Simulation summary

With LDA, we obtain for Mo4S4Se3Te (Pm) a me* of 0.65 m_e.